DFT results

Task: estimate the HISS + transition-state theory with r²SCAN prefactors result for O vacancy in amorphous In–Zn–O with a cation ratio In:Zn of 2:1 (sample-averaged) (remark: a learned potential made the glass; not checked against measurements).
Answer: Arrhenius activation energy of the defect diffusivity (q = +2, 100–400 °C) 1.26 eV

Q: What does r²SCAN + transition-state theory give for H interstitial in amorphous InGaZnO4 (structure 4, 168 atoms per cell) (remark: a learned potential made the glass; the activation energy is too high, to judge by measurements)?
A: The Arrhenius activation energy of the defect diffusivity (q = +1, 100–400 °C) is 1.37 eV and the log10 of the diffusion prefactor in cm²/s (charge +1, 100 to 400 °C) is -0.2.

Q: What does DD-PBE0 + transition-state theory with r²SCAN prefactors give for interstitial H in amorphous In-Ga-Zn oxide (In:Ga:Zn = 10:1:1) (mean over samples) (remark: a learned potential made the glass; the activation energy is too high, to judge by measurements)?
A: The Arrhenius activation energy of the defect diffusivity (q = +1, 100–400 °C) is 1.43 eV.

Task: estimate the DD-PBE0 + transition-state theory with r²SCAN prefactors result for interstitial H in amorphous In-Ga-Zn oxide (In:Ga:Zn = 3:1:1) (168-atom sample no. 4) (remark: a learned potential made the glass; the activation energy is too high, to judge by measurements).
Answer: Arrhenius activation energy of the defect diffusivity (q = +1, 100–400 °C) 1.06 eV and log10 of the diffusion prefactor in cm²/s (charge +1, 100 to 400 °C) -2.2

Task: estimate the HSE06 + transition-state theory with r²SCAN prefactors result for O vacancy in amorphous Ga–Zn–O with a cation ratio Ga:Zn of 1:5 (structure 3, 150 atoms per cell) (remark: a learned potential made the glass; not checked against measurements).
Answer: Arrhenius activation energy of the defect diffusivity (q = +2, 100–400 °C) 1.78 eV and log10 of the diffusion prefactor in cm²/s (charge +2, 100 to 400 °C) -1.9

Task: estimate the DD-PBE0 + transition-state theory with r²SCAN prefactors result for V_O in a-In-Ga-Zn-O (In:Ga:Zn = 2:1:1) (structure 6, 171 atoms per cell) (remark: a learned potential made the glass; not checked against measurements).
Answer: Arrhenius activation energy of the defect diffusivity (q = +2, 100–400 °C) 1.10 eV and log10 of the diffusion prefactor in cm²/s (charge +2, 100 to 400 °C) -2.6

Q: What does HSE06 (relaxed in HSE06) + transition-state theory with r²SCAN prefactors give for interstitial hydrogen in amorphous indium gallium zinc oxide (In:Ga:Zn = 5:1:3) (structure 5, 168 atoms per cell) (remark: a learned potential made the glass; the activation energy is too high, to judge by measurements)?
A: The Arrhenius activation energy of the defect diffusivity (q = +1, 100–400 °C) is 1.63 eV and the log10 of the diffusion prefactor in cm²/s (charge +1, 100 to 400 °C) is 0.0.

Q: What does HISS + transition-state theory with r²SCAN prefactors give for V_O in a-In-Ga-Zn-O (In:Ga:Zn = 4:1:1) (structure 4, 174 atoms per cell) (remark: a learned potential made the glass; not checked against measurements; the highest saddle's energy is only estimated; corrected for the glass's own relaxation)?
A: The Arrhenius activation energy of the defect diffusivity (q = +2, 100–400 °C) is 1.94 eV and the log10 of the diffusion prefactor in cm²/s (charge +2, 100 to 400 °C) is -0.3.

Q: What does HSE06 + transition-state theory with r²SCAN prefactors give for interstitial H in non-crystalline Ga-Zn oxide of metal ratio Ga:Zn = 2:1 (structure 7, 168 atoms per cell) (remark: a learned potential made the glass; the activation energy is too high, to judge by measurements)?
A: The Arrhenius activation energy of the defect diffusivity (q = +1, 100–400 °C) is 1.13 eV and the log10 of the diffusion prefactor in cm²/s (charge +1, 100 to 400 °C) is -1.9.

Task: estimate the DD-PBE0 + transition-state theory with r²SCAN prefactors result for O vacancy in amorphous Ga–Zn–O with a cation ratio Ga:Zn of 1:1 (structure 2, 162 atoms per cell) (remark: a learned potential made the glass; not checked against measurements; corrected for the glass's own relaxation).
Answer: Arrhenius activation energy of the defect diffusivity (q = +2, 100–400 °C) 1.84 eV and log10 of the diffusion prefactor in cm²/s (charge +2, 100 to 400 °C) -2.0

Q: What does HSE06 + transition-state theory with r²SCAN prefactors give for interstitial H in non-crystalline In-Ga oxide of metal ratio In:Ga = 1:2 (structure 5, 180 atoms per cell) (remark: a learned potential made the glass; the activation energy is too high, to judge by measurements)?
A: The Arrhenius activation energy of the defect diffusivity (q = +1, 100–400 °C) is 1.30 eV and the log10 of the diffusion prefactor in cm²/s (charge +1, 100 to 400 °C) is -0.7.

Task: estimate the HSE06 + transition-state theory with r²SCAN prefactors result for O vacancy in amorphous In–Ga–O with a cation ratio In:Ga of 1:5 (sample-averaged) (remark: a learned potential made the glass; not checked against measurements).
Answer: Arrhenius activation energy of the defect diffusivity (q = +2, 100–400 °C) 1.53 eV

Q: What does HSE06 + transition-state theory with r²SCAN prefactors give for an O vacancy in amorphous Ga-Zn oxide (Ga:Zn = 5:1) (174-atom sample no. 4) (remark: a learned potential made the glass; not checked against measurements)?
A: The Arrhenius activation energy of the defect diffusivity (q = +2, 100–400 °C) is 1.42 eV and the log10 of the diffusion prefactor in cm²/s (charge +2, 100 to 400 °C) is -1.6.

Task: estimate the HISS + transition-state theory with r²SCAN prefactors result for V_O in a-In-Ga-Zn-O (In:Ga:Zn = 1:3:6) (structure 2, 154 atoms per cell) (remark: a learned potential made the glass; not checked against measurements; corrected for the glass's own relaxation).
Answer: Arrhenius activation energy of the defect diffusivity (q = +2, 100–400 °C) 2.24 eV and log10 of the diffusion prefactor in cm²/s (charge +2, 100 to 400 °C) 0.4

Task: estimate the DD-PBE0 + transition-state theory with r²SCAN prefactors result for oxygen vacancy point defect in non-crystalline Ga2O3 (sample-averaged) (remark: a learned potential made the glass; not checked against measurements).
Answer: Arrhenius activation energy of the defect diffusivity (q = +2, 100–400 °C) 1.78 eV

Task: estimate the HSE06 (relaxed in HSE06) + transition-state theory with r²SCAN prefactors result for interstitial hydrogen in amorphous indium gallium zinc oxide (In:Ga:Zn = 2:3:1) (structure 4, 174 atoms per cell) (remark: a learned potential made the glass; the activation energy is too high, to judge by measurements).
Answer: Arrhenius activation energy of the defect diffusivity (q = +1, 100–400 °C) 1.24 eV and log10 of the diffusion prefactor in cm²/s (charge +1, 100 to 400 °C) -2.2

Task: estimate the HISS + transition-state theory with r²SCAN prefactors result for interstitial hydrogen in amorphous indium gallium zinc oxide (In:Ga:Zn = 1:2:1) (structure 6, 171 atoms per cell) (remark: a learned potential made the glass; the activation energy is too high, to judge by measurements).
Answer: Arrhenius activation energy of the defect diffusivity (q = +1, 100–400 °C) 1.32 eV and log10 of the diffusion prefactor in cm²/s (charge +1, 100 to 400 °C) -1.5

Q: What does r²SCAN + transition-state theory give for interstitial H in non-crystalline In-Zn oxide of metal ratio In:Zn = 1:5 (structure 6, 150 atoms per cell) (remark: a learned potential made the glass; the activation energy is too high, to judge by measurements)?
A: The Arrhenius activation energy of the defect diffusivity (q = +1, 100–400 °C) is 0.96 eV and the log10 of the diffusion prefactor in cm²/s (charge +1, 100 to 400 °C) is -1.7.

Task: estimate the HISS + transition-state theory with r²SCAN prefactors result for O vacancy in amorphous In–Zn–O with a cation ratio In:Zn of 1:2 (structure 2, 156 atoms per cell) (remark: a learned potential made the glass; not checked against measurements; corrected for the glass's own relaxation).
Answer: Arrhenius activation energy of the defect diffusivity (q = +2, 100–400 °C) 1.17 eV and log10 of the diffusion prefactor in cm²/s (charge +2, 100 to 400 °C) -0.6

Q: What does HSE06 + transition-state theory with r²SCAN prefactors give for an O vacancy in amorphous In-Zn oxide (In:Zn = 1:3) (153-atom sample no. 6) (remark: a learned potential made the glass; not checked against measurements; corrected for the glass's own relaxation)?
A: The Arrhenius activation energy of the defect diffusivity (q = +2, 100–400 °C) is 1.40 eV and the log10 of the diffusion prefactor in cm²/s (charge +2, 100 to 400 °C) is -0.2.

Task: estimate the r²SCAN + transition-state theory result for interstitial H in non-crystalline In-Ga oxide of metal ratio In:Ga = 3:1 (structure 7, 180 atoms per cell) (remark: a learned potential made the glass; the activation energy is too high, to judge by measurements).
Answer: Arrhenius activation energy of the defect diffusivity (q = +1, 100–400 °C) 1.11 eV and log10 of the diffusion prefactor in cm²/s (charge +1, 100 to 400 °C) -1.3

Task: estimate the HSE06 (relaxed in HSE06) + transition-state theory with r²SCAN prefactors result for an O vacancy in amorphous Ga-Zn oxide (Ga:Zn = 1:2) (156-atom sample no. 3) (remark: a learned potential made the glass; not checked against measurements; corrected for the glass's own relaxation).
Answer: Arrhenius activation energy of the defect diffusivity (q = +2, 100–400 °C) 1.26 eV and log10 of the diffusion prefactor in cm²/s (charge +2, 100 to 400 °C) -1.2

Task: estimate the DD-PBE0 + transition-state theory with r²SCAN prefactors result for oxygen vacancy point defect in non-crystalline In2O3 (structure 2, 180 atoms per cell) (remark: a learned potential made the glass; not checked against measurements; corrected for the glass's own relaxation).
Answer: Arrhenius activation energy of the defect diffusivity (q = +2, 100–400 °C) 0.94 eV and log10 of the diffusion prefactor in cm²/s (charge +2, 100 to 400 °C) -1.8

Q: What does r²SCAN + transition-state theory give for V_O in a-In-Ga-Zn-O (In:Ga:Zn = 4:2:3) (structure 4, 168 atoms per cell) (remark: a learned potential made the glass; not checked against measurements)?
A: The Arrhenius activation energy of the defect diffusivity (q = +2, 100–400 °C) is 1.23 eV and the log10 of the diffusion prefactor in cm²/s (charge +2, 100 to 400 °C) is -1.8.

Q: What does HSE06 + transition-state theory with r²SCAN prefactors give for interstitial hydrogen in amorphous indium gallium zinc oxide (In:Ga:Zn = 2:1:2) (structure 7, 161 atoms per cell) (remark: a learned potential made the glass; the activation energy is too high, to judge by measurements)?
A: The Arrhenius activation energy of the defect diffusivity (q = +1, 100–400 °C) is 1.39 eV and the log10 of the diffusion prefactor in cm²/s (charge +1, 100 to 400 °C) is -0.7.

Q: What does HISS + transition-state theory with r²SCAN prefactors give for V_O in a-In-Ga-Zn-O (In:Ga:Zn = 1:3:2) (structure 3, 168 atoms per cell) (remark: a learned potential made the glass; not checked against measurements)?
A: The Arrhenius activation energy of the defect diffusivity (q = +2, 100–400 °C) is 1.35 eV and the log10 of the diffusion prefactor in cm²/s (charge +2, 100 to 400 °C) is -1.4.

Q: What does HISS + transition-state theory with r²SCAN prefactors give for interstitial hydrogen in amorphous indium gallium zinc oxide (In:Ga:Zn = 3:2:1) (structure 8, 174 atoms per cell) (remark: a learned potential made the glass; the activation energy is too high, to judge by measurements)?
A: The Arrhenius activation energy of the defect diffusivity (q = +1, 100–400 °C) is 1.07 eV and the log10 of the diffusion prefactor in cm²/s (charge +1, 100 to 400 °C) is -2.1.

Q: What does HSE06 (relaxed in HSE06) + transition-state theory with r²SCAN prefactors give for O vacancy in amorphous In–Ga–O with a cation ratio In:Ga of 2:1 (structure 6, 180 atoms per cell) (remark: a learned potential made the glass; not checked against measurements; corrected for the glass's own relaxation)?
A: The Arrhenius activation energy of the defect diffusivity (q = +2, 100–400 °C) is 1.59 eV and the log10 of the diffusion prefactor in cm²/s (charge +2, 100 to 400 °C) is -1.2.

Q: What does DD-PBE0 + transition-state theory with r²SCAN prefactors give for interstitial hydrogen in amorphous indium gallium zinc oxide (In:Ga:Zn = 3:1:2) (structure 3, 168 atoms per cell) (remark: a learned potential made the glass; the activation energy is too high, to judge by measurements; corrected for the glass's own relaxation)?
A: The Arrhenius activation energy of the defect diffusivity (q = +1, 100–400 °C) is 1.30 eV and the log10 of the diffusion prefactor in cm²/s (charge +1, 100 to 400 °C) is -1.5.